DFT results

4H-silicon carbide (No. 186), Si-site Pt, 4H polytype, charge 0, spin 1, on the hexagonal site of Si, about Cs symmetry, nucleus: Pt with 4 C at 2.03 to 2.09 Å, part of the defect and with the most spin by r2SCAN on HSE06 geometries (remark: transition-metal guests' couplings missed their lab check; the ground state is unsure; much of the isotropic part may be the PAW potential's error; the orbital term is left out, and may be large; in a test radical the isotropic part was over 25% off the all-electron value) => isotropic ¹⁹⁵Pt hyperfine coupling constant A_iso -463 MHz